* 4H-germanium, (0001) surface plane, 6.7 Å film, hydrogen-capped: r2SCAN surface energy relative to the bulk and H2 molecules 0.282 J/m²